{"compound": "rhodium silicide (RhSi)", "space_group": "Pnma, orthorhombic", "system": "Au impurity, chemical potentials bounded by the elemental phases or spontaneous vacancy formation, competing compounds not considered", "method": "optB86b-vdW on r2SCAN geometries", "remark": "the same calculation in r2SCAN missed its lab check", "equilibrium Ea for Si-vacancy-assisted diffusion from the ground-state site, Rh-rich [eV]": 1.79, "equilibrium Ea for Si-vacancy-assisted diffusion from the ground-state site, Si-rich [eV]": 6.44}
{"compound": "Al(CH3)2Cl + GeH4 → AlH(CH3)Cl + GeH3CH3 TS (ligand exchange, gas phase)", "system": "via the spin-singlet route", "method": "ωB97X-D3(BJ)", "Ge-C distance (forming bond) [Å]": 2.37, "MBO of the forming Ge–C bond": 0.45}
{"compound": "aqueous cleavage of the Si-O bond of Si(OH)2F-OH by two HF", "system": "associative reaction path, 1 M etchant as a preformed complex, 3 added explicit waters", "method": "LC-ωPBE-D3(BJ)/SMD//B3LYP-D4", "remark": "this method missed its lab check", "ΔG‡(25 °C, largest rise from reactants or any earlier minimum) [kJ mol⁻¹]": 46.7, "log10 k (Eyring, per bond, k in s⁻¹, 25 °C, 1 M preassociated etchant)": 4.6}
{"compound": "complex formed by RuF5 and SiH3N(CH3)2 in the gas phase before they exchange ligands to produce Ru(N(CH3)2)F4 and SiH3F", "system": "spin-3/2 state", "method": "ωB97X-D3(BJ)", "S_rel (298 K, 1 bar, separated reactants as zero) [J/(mol K)]": -201.9, "total Hirshfeld charge of the reactant 1 fragment [e]": -0.27, "fragment spin population of reactant 1": 2.99}
{"compound": "interstitial C near the interface of SiO2 on 4H-SiC(1-100)", "system": "1.0 Å into the amorphous SiO2 from interface 2, bonded to 1 C + 3 Si at charge +2, bonded to 1 C + 2 Si at charge -2", "method": "r2SCAN", "remark": "one site in one model; shallow levels aren't counted; includes a wider rearrangement of the stack; the defect moves or rebonds away from this site", "charge state stable throughout the bandgap of 4H-SiC [e]": 0.00}
{"compound": "wurtzite GaN", "space_group": "P63mc", "system": "Fe on Ga's site next to Zn on Ga's site, charge 0, spin 2, about C1 symmetry, nucleus: N with 1 Fe at 1.95 Å and 3 Ga at 1.95 to 1.97 Å, 1.95 Å from the atom with the most spin", "method": "DD-PBE0 on HSE06 geometries", "isotropic ¹⁴N hfcc [MHz]": 6.94, "¹⁴N dipolar HFCC A_dip (A∥ = A_iso + 2A_dip) [MHz]": 1.51, "e²Qq/h (¹⁴N) [MHz]": -0.76, "∫(ρ↑ − ρ↓) dV over the atom's Voronoi cell [electrons]": 0.171}
{"compound": "5-atom Zn nucleus on an Al(111) substrate", "system": "most favorable stacked or standing-up configuration", "method": "r2SCAN+rVV10", "closest Zn···Zn contact within the cluster [Å]": 2.46, "nearest-neighbour distance to surface Al [Å]": 2.61, "net Hirshfeld spin moment of the cluster [μ_B]": 0.0, "cluster adhesion energy referenced to the unrelaxed gas-phase cluster in its supported shape (positive means bound) [eV]": 5.29}
{"compound": "amorphous In-Ga-Zn-O (In:Ga:Zn = 3:1:1)", "system": "O atom (bonded to 4 In at 2.12 to 2.26 Å), defect-free, melt-quenched sample 7", "method": "r2SCAN", "remark": "such values missed their lab check; a learned potential made the glass", "¹⁷O QCC (C_Q) [MHz]": 2.80, "quadrupolar asymmetry": 0.53}
{"compound": "unsupported (001) nanosheet comprising 6 cationic layers of m-ZrO2 (P21/c)", "system": "dopants in the second cation layer: 2 Sc for Zr and 1 O vacancy in a bare 2×1 cell of 54 Å²", "method": "one-shot HSE06 on r2SCAN+rVV10 orbitals and geometries", "remark": "not checked against measurements; includes a move of the O vacancy to the surface", "Sc substitution energy, bixbyite-structure Sc2O3 consumed and monoclinic ZrO2 produced [eV per Sc]": 0.338}
{"compound": "amorphous In-Ga-Zn-O (In:Ga:Zn = 3:2:1)", "system": "O atom (of a hydroxyl; neighbours Zn at 2.14 Å (which has 5 O), In at 2.18 Å (5 O), In at 2.36 Å (6 O), In at 2.50 Å (6 O); H at 0.978 Å; 0.98 Å from the defect) at interstitial H (charge +1; as a hydroxyl; nearest metals In at 2.3 Å, In at 2.5 Å, In at 2.6 Å, Zn at 2.7 Å and In at 2.8 Å)", "method": "LAK on r2SCAN geometries", "remark": "such values missed their lab check; a learned potential made the glass", "¹⁷O QCC (C_Q) [MHz]": -5.65, "quadrupolar asymmetry": 0.16}
{"compound": "alpha-TeO2", "space_group": "P41212", "system": "Pd on Te's site", "method": "HSE06", "ZPL (e⁻ capture at q = -1) [eV]": 2.90, "dFC (electron capture, initial charge state -1) [eV]": 1.15, "⟨ħω⟩ (e⁻ capture, initial q = -1) [meV]": 56, "lower limit of the Huang-Rhys parameter for electron capture at q = -1": 20.7, "classical barrier for nonradiative electron capture in the -1 charge state [eV]": 0.67, "emission maximum assuming radiative electron capture by a center of charge -1 [eV]": 1.75}
{"compound": "second intermediate in the aqueous cleavage of the Si-O bond of SiF3-OSi(OH)3 (a cluster model of SiO2) by acetic acid", "system": "3 further explicit waters, etchant at 1 mol/L, associative path; at this point: adduct", "method": "B3LYP-D4/C-PCM", "d(Si–O) for the bond to the leaving group [Å]": 1.752}
{"compound": "reaction SiCH3* → CH3* + Si* on Ni/Si-terminated NiSi(010) (axes b < a < c)", "method": "harmonic transition-state theory on r2SCAN+rVV10//rev-vdW-DF2", "remark": "the same calculation in rev-vdW-DF2 missed its lab check on barriers", "log10(kf/s⁻¹) at 200 °C": 3.6, "log10(kf/s⁻¹) at 300 °C": 5.1, "log10(kf/s⁻¹) at 400 °C": 6.1, "log10(k_rev/s⁻¹) at 300 °C, per site at unit coverages": 4.9}
{"compound": "(001) surface of anatase TiO2, initially clean, following adsorption of 10.9 HF nm⁻²", "system": "A = 1.28 nm² per surface cell", "method": "r2SCAN+rVV10", "remark": "a rebuilt layer, which a real surface needn't reach; the starting surface has a lower form", "average Bader charge, before surface modification, on surface O atoms that receive 2 added H [e]": -1.10, "Q_Bader (mean, after modification) of surface O bonded to 2 added H [e]": -1.25, "mean O–Ti back-bond length before modification, for back bonds that stay intact, surface O bonded to 2 of the added H [Å]": 1.968, "post-modification average O–Ti back-bond distance (unbroken bonds) at surface O sites with 2 added H [Å]": 1.945}
{"compound": "aqueous cleavage of the Si-Si bond of Si(OH)-Si across the dimer of a nine-atom cage cut from Si(100) and capped with H (a cluster model of silicon) by F⁻", "system": "3 additional explicit water molecules, 1 M etchant, associative mechanism", "method": "LC-ωPBE-D3(BJ)/SMD//B3LYP-D4", "remark": "this method missed its lab check", "G(TS1) − G(separated reactants) for Si–F formation at 25 °C [kJ mol⁻¹]": 50.8}
{"compound": "amorphous ternary oxide containing indium and zinc in a mole ratio of 1 to 1", "system": "In atom (bonded to 6 O; 3.03 Å from the defect) at an O vacancy with one H 3.4 Å away (charge -1; as H on metal; the missing O was bonded to 3 In and 1 Zn; the metals nearest to the vacant site are Zn at 1.6 Å, In at 1.9 Å, In at 1.9 Å, In at 2.8 Å and In at 3.4 Å)", "method": "HSE06 on r2SCAN geometries", "remark": "such values missed their lab check, which had only other elements; a learned potential made the glass; it may ionize in a larger cell; metals trap two of the electrons, and in HSE06 such forms are almost never as stable as charge +1", "C_Q (e²qQ/h) of ¹¹⁵In [MHz]": 240}
{"compound": "subsurface H interstitial in Ru(10-10)", "system": "most stable subsurface site at depths of 2.15 to 4.3 Å, 1.4 H per nm²", "method": "rev-vdW-DF2", "hydrogen absorption energy E_abs referenced to gas-phase 1/2 H2 (negative values are exothermic) [eV]": 0.39}
{"compound": "amorphous In-Ga-Zn-O (In:Ga:Zn = 1:3:6)", "system": "Ga atom (bonded to 4 O; 1.60 Å from the defect) at an O vacancy (charge +2; the missing O was bonded to 2 Ga and 1 Zn; nearest metals Ga at 1.6 Å, Ga at 2.0 Å, Zn at 2.4 Å, Ga at 3.3 Å and Zn at 3.3 Å)", "method": "r2SCAN", "remark": "such values missed their lab check; a learned potential made the glass; includes a lasting rearrangement of the glass; the sign means little, as η is near 1", "nuclear quadrupole coupling constant C_Q of ⁷¹Ga [MHz]": -13.9, "quadrupolar asymmetry": 0.99}
{"compound": "otherwise clean GaAs(111)A 2×2 surface", "system": "reaction AsH2C(CH3)3(g) + Cl* → AsHC(CH3)3* + HCl(g) (exchange with a surface group; the molecule's H atom bonds to the surface group's Cl atom, and the rest of the molecule stays on the surface) at a surface Ga atom, with an H-terminated As neighbour, 1.66 nm² supercell", "method": "ωB97M-V//r2SCAN+rVV10", "remark": "not checked against measurements", "pre-reaction adsorption energy, negative when bound [eV]": -1.01, "reaction energy with both reactants and products at infinite separation [eV]": 1.00, "energy of reaction from isolated reactants to adsorbed products, before any product desorbs [eV]": 0.76, "ΔE_des of the gaseous product [eV]": 0.24}
{"compound": "near-interface Al-O bond (regular, non-defective) in the Al2O3/In0.5Ga0.5As(001) stack with the As-terminated substrate", "system": "1.0 Å into the amorphous Al2O3 from interface 1, the upper As-terminated (001) face of In0.5Ga0.5As against Al2O3, total charge 0, reaction: Al-O + NH3 → Al-NH2 + H-O", "method": "HSE06", "remark": "one path at one site in one model; the bonds that change differ from those named; an end point may not be fully relaxed; the products have a lower arrangement; not checked against measurements", "reverse barrier [eV]": 0.38, "reaction energy [eV]": 2.48}
{"compound": "amorphous ternary oxide containing indium and gallium in a mole ratio of 1 to 5", "system": "Ga atom (bonded to 5 O; 3.42 Å from the defect) at an O vacancy with two H 3.9 and 4.1 Å away (charge 0; as two H on metals; the missing O was bonded to 3 Ga; the metals nearest to the vacant site are Ga at 2.1 Å, Ga at 2.1 Å, Ga at 2.8 Å, Ga at 2.9 Å and Ga at 2.9 Å)", "method": "LAK on r2SCAN geometries", "remark": "such values missed their lab check; a learned potential made the glass; includes a lasting rearrangement of the glass", "nuclear quadrupole coupling constant C_Q of ⁷¹Ga [MHz]": -13.4}
{"compound": "S at the coincidence interface of Mo(110) with Ti(0001)", "system": "one solute atom per 1.05 nm², matched at 15:14 surface cells, rotated by 0.4°, Ti strained by 1.4% and -0.6%", "method": "PBEsol", "remark": "the same calculation in r2SCAN missed its lab check; an idealized interface, with no sites tried inside the Ti; the partner has distorted; a lower, rearranged form isn't counted", "free-surface minus interface segregation energy per solute atom (Rice-Wang, negative = embrittling), with the solute on the Mo fracture surface [eV]": -0.49}
{"compound": "the reaction AlI3* → AlI2* + I* on Al/Ir-terminated IrAl(110) precovered with 15.6 Ir per nm²", "system": "1.02 nm² cell", "method": "RPBE//rev-vdW-DF2", "remark": "a bond is so stretched that an adsorbate may be little more than its pieces; an adsorbed state may be short-lived; it may split as it lands", "barrier height from the adsorbed reactant to the transition state [eV]": 0.26}
{"compound": "amorphous ternary oxide containing gallium and zinc in a mole ratio of 5 to 1", "system": "Zn atom (bonded to 4 O; to 5 O without the defect; 3.94 Å from the defect) at an O vacancy with one H 2.2 Å away (charge -1; as H on metal; the missing O was bonded to 2 Ga and 1 Zn; the metals nearest to the vacant site are Ga at 1.4 Å, Ga at 1.6 Å, Zn at 2.4 Å, Ga at 2.7 Å and Zn at 3.1 Å)", "method": "LAK on r2SCAN geometries", "remark": "such values missed their lab check; a learned potential made the glass; metals trap two of the electrons", "C_Q (e²qQ/h) of ⁶⁷Zn [MHz]": -27.7}
{"compound": "amorphous In-Ga-Zn-O (In:Ga:Zn = 1:3:2)", "system": "O atom (bonded to 3 Ga; 3.57 Å from the defect) at an O vacancy (charge 0; the missing O was bonded to 2 Ga and 1 Zn; nearest metals Ga at 1.7 Å, Ga at 1.7 Å, Zn at 2.8 Å, Ga at 3.2 Å and Ga at 3.3 Å)", "method": "r2SCAN", "remark": "not checked against measurements; a learned potential made the glass; with the core hole its sign may differ", "initial-state O 1s binding energy relative to the average for oxygen in the defect-free film [eV]": 0.44, "initial-state O 1s core-level binding energy shift relative to the same atom in the defect-free structure [eV]": -0.01}
{"compound": "Ir(CH2CHCH2)2(CH2CHCH)(a) → Ir(CH2CHCH2)2(a) + CH2CHCH(a) on the iridium (100) surface", "method": "harmonic transition-state theory on RPBE//rev-vdW-DF2", "log10(kf/s⁻¹) at 200 °C": 10.5, "log10(kf/s⁻¹) at 300 °C": 11.1, "log10(kf/s⁻¹) at 400 °C": 11.4, "log10(k_rev/s⁻¹) at 300 °C, per site at unit coverages": 3.9}
{"compound": "hydroxylated rutile SnO2(110) with surface densities of 4.7 terminal and 4.7 bridging OH per nm²", "system": "Ga atom (in CH4GaO; bonded to O and C, and to 2 O of the surface) of the adsorbed product of the step O-GaMe2* + H2O → O-GaMe(OH)* + CH4 (earlier: GaMe3 binds at O-H and loses Me as CH4), coverage 0.78 × 10¹⁴ cm⁻²", "method": "PBEsol ΔSCF on r2SCAN+rVV10 geometries", "remark": "its lab check passed, but had no case like this; its calibration, in a metal, may not carry over; the product may have lower forms", "Ga 2p3/2 BE (vs. E_vac of the adsorbate-free surface, one-point calibration to experiment) [eV]": 1122.65}
{"compound": "surface reaction Hf(NH3)F3(ads) → Hf(NH2)(HF)F2(ads) on HfN(100) with Hf/N termination", "method": "rev-vdW-DF2", "remark": "this method missed its lab check", "barrier height from the adsorbed reactant to the transition state [eV]": 1.71}
{"compound": "fluorinated bixbyite In2O3(111), with 10.1 F per nm²", "system": "recoil ejection of O from the surface, O atom 1.27 Å below the topmost atom, with 3 O-In bonds to the surface, recoil along the outward surface normal, 1.78 nm² cell, 0 K", "method": "r2SCAN molecular dynamics", "remark": "not checked against measurements; from the kinematics of one elastic head-on hit from behind, so not a sputtering threshold", "He ion energy at which the maximum energy transfer equals the threshold recoil energy [eV]": 11.0, "Ne ion energy at which the maximum energy transfer equals the threshold recoil energy [eV]": 7.11, "Ar ion energy at which the maximum energy transfer equals the threshold recoil energy [eV]": 8.58, "Kr ion energy at which the maximum energy transfer equals the threshold recoil energy [eV]": 13.0, "Xe ion energy at which the maximum energy transfer equals the threshold recoil energy [eV]": 18.1, "threshold incident electron energy Eth for knock-on ejection [keV]": 48.8}
{"compound": "gas-phase oxidative addition Rh(EtCp)(CO) + PH3 → RhH(EtCp)(PH2)(CO)", "method": "PW6B95-D3(BJ)//ωB97X-D3(BJ)", "remark": "the same calculation in ωB97M-V missed its lab check on transition metals' reaction enthalpies", "H(products) − H(reactants) at 298 K [kJ mol⁻¹]": -164.9}
{"compound": "monoclinic HfO2", "space_group": "P21/c", "system": "S on O's site next to Zr on Hf's site, charge -1, spin 1/2, on the O site with 3 Hf at a mean 2.08 Å, about C1 symmetry, nucleus: S with 3 Hf at 2.37 to 3.06 Å, 1 Zr at 2.40 Å and 2 O at 2.68 to 2.70 Å, part of the defect, 2.4 Å from the atom with the most spin", "method": "HSE06", "remark": "the isotropic part lacks core polarization", "³³S HFC tensor principal component (smallest in magnitude) [MHz]": -4.66, "³³S HFC tensor principal component (intermediate in magnitude) [MHz]": -5.32, "³³S HFC tensor principal component (largest in magnitude) [MHz]": -5.96}
{"compound": "m-ZrO2", "system": "V(O)-Sc(Zr), charge +2, spin 1/2, on the O site with 3 Zr at a mean 2.09 Å, about C1 symmetry, nucleus: Zr with 6 O at 2.03 to 2.26 Å, 3.61 Å from the atom with the most spin", "method": "HSE06", "remark": "the isotropic part is numerically unsure by about 3 MHz; the isotropic part lacks core polarization", "⁹¹Zr isotropic hyperfine coupling constant [MHz]": 1.55}